{"formula": "Ga4AsSb3", "sg": "P-4m2", "case": "neutral As interstitial, 32-atom cell", "xc": "r2SCAN", "maximum atomic displacement in the host lattice [Å]": 1.181}
{"formula": "Han purple (BaCuSi2O6)", "sg": "I4/mmm, #139", "case": "neutral hydrogen interstitial defect (H_i), supercell size: 40 atoms", "xc": "AM05+U", "calculated largest Eg near the Fermi energy [eV]": 1.803, "calculated E_LUMO − E_HOMO [eV]": 0.761}